Simulation summary

Chlorine incorporated on the sulfur sublattice (site 2 of 7) in monoclinic WTa₃S₇Se in Cm, no. 8 (1 in 21) was studied in r²SCAN+D3(BJ), where its substitution energy equals -0.62 eV.
Within PBEsol+SOC, rhombohedral TaFeMn₂O₆ in R3, no. 146 is found to have a largest spin moment on one atom of 4.346 μB and a largest orbital moment on one atom, in size of 0.032 μB.
A neutral oxygen interstitial defect in monoclinic MnKF₄ in P2₁/c, no. 14 (24-atom cell, from the pure elements) was studied in GGA-PBEsol, where its defect formation energy equals 2.33 eV.
Within HSE12, a tetragonal AgZrHf(100) slab in P4/nmm, no. 129 (4.6 Å film) is found to have a calculated band gap of 0.00 eV.
Within MACE-MPA-0 (machine-learned potential), Ta substituting for Hf (next to 9 Hf, 1 Mo and 4 Pd) in Hf4MoPd in P4/mmm (1 in 16) is found to have a substitution energy of 0.58 eV.
Within HISS, triclinic ordered In₀.₅Al₀.₅Se in P1̄, no. 2 is found to have a calculated smallest direct gap of 1.480 eV.
Within r²SCAN, Ti6Cu4In3Pb3 in Amm2 (remark: doubtful: the cell and its end members may not have kept one structure) is found to have an energy of mixing from Ti3Cu2In3 and Ti3Cu2Pb3 in the P-62m structure of -4.603 meV/atom.
Zinc incorporated on the sulfur sublattice in beta-GaS in P6₃/mmc, no. 194 (1 in 16) was studied in HSE (remark: doubtful: it includes the strain energy of another functional's geometry), where its substitution energy equals 3.99 eV.
A neutral selenium-site vacancy (next to 1 Mo and 2 V) in orthorhombic VMo₂WSe₈ in Pmm2, no. 25 (24-atom cell, from the pure elements) was studied in MACE-MPA-0 (machine-learned potential) (remark: doubtful: it includes the strain energy of another functional's geometry), where its defect formation energy equals 2.08 eV.
Antimony incorporated on the selenium sublattice (site 2 of 2) in orthorhombic SeS in P2₁2₁2₁, no. 19 (1 in 16) was studied in r²SCAN+D3(BJ), where its lattice constant a equals 6.875 Å, its lattice constant b equals 7.346 Å, its lattice constant c equals 8.434 Å, its mean distance from the doped site to its 2 nearest neighbours equals 2.452 Å and its change in volume per atom equals 0.685 %.
triclinic BiCdAsO₅ in P1̄, no. 2 was studied in r²SCAN, where its onset of strong absorption (10 per μm) equals 4.308 eV, its reflectance at 589 nm equals 12.68 %, its refractive index at 589 nm equals 2.106, its extinction coefficient at 589 nm equals 0.000, its refractive index at 193 nm equals 2.044 and its extinction coefficient at 193 nm equals 1.144.
Within GGA-PBEsol, tetragonal CdZr in P4/nmm, no. 129 is found to have a density of states within about 0.4 eV of the Fermi level of 0.705 states/eV per atom.
Within r²SCAN, a tetragonal Hf₄C₃N(110) slab in P4/mmm, no. 123 (4.6 Å film) is found to have a mean distance to the nearest neighbour of 2.195 Å, a distance between the film's outermost nuclei of 2.291 Å and a shortest distance between two atoms of 2.121 Å.
trigonal Sn₄CuAuPd₂ in P3̄m1, no. 164 was studied in PET-MAD-S 1.6 (machine-learned potential), where its elastic constant C44 equals 41.75 GPa, its Poisson's ratio (Hill average) equals 0.376, its longitudinal speed of sound in a polycrystal equals 3.564 km/s, its transverse speed of sound in a polycrystal equals 1.591 km/s and its elastic Debye temperature equals 195.4 K.
CuAlSeTe in Cc was studied in GGA-PBEsol, where its hole mass (harmonic mean over directions) equals 0.260 m_e, its shear modulus (Hill average) equals 27.25 GPa, its Young's modulus (Hill average) equals 71.64 GPa, its Poisson's ratio (Hill average) equals 0.315, its longitudinal speed of sound in a polycrystal equals 4.426 km/s and its transverse speed of sound in a polycrystal equals 2.302 km/s.
Within HSE, a tetragonal TiY₈(100) slab in I4/mmm, no. 139 (10.4 Å film) is found to have a calculated band gap of 0.00 eV.